Simulation summary

Compound; Symmetry; Case; Theory; Result
stannite Cu2HgSnTe4; -; [110], [001] shear strain component = +1.5%; PBEsol; lowest zone-centre optic mode frequency (negative when imaginary) 36.14 cm^-1
ZrTaNb; P3m1, #156; -; PET-OMat-S (machine-learned potential); lowest zone-centre optic mode frequency (negative when imaginary) 112.6 cm^-1
MgRh5; P-62m, #189; -; SevenNet-l3i5 (machine-learned potential); lowest zone-centre optic mode frequency (negative when imaginary) 104.0 cm^-1
Cs3LaY2S6; Cm; on the lattice of Cs3LaSc2S6; PBEsol; "lowest zone-centre optic mode frequency (negative when imaginary) 63.54 cm^-1; mean clamped-ion dielectric constant 5.435; mean long-wavelength refractive index 2.331"
HfTiOS; P-3m1, #164; -; MACE-MPA-0 (machine-learned potential); lowest zone-centre optic mode frequency (negative when imaginary) 61.43 cm^-1
YScCdAg; F-43m; -; PBEsol; lowest zone-centre optic mode frequency (negative when imaginary) 65.93 cm^-1
iridium monoboride; P-6m2, #187; -; LDA; lowest zone-centre optic mode frequency (negative when imaginary) 432.6 cm^-1
ScPt2Zn; I4/mmm; -1.5% uniaxial strain along [100]; HSE06; lowest zone-centre optic mode frequency (negative when imaginary) 102.0 cm^-1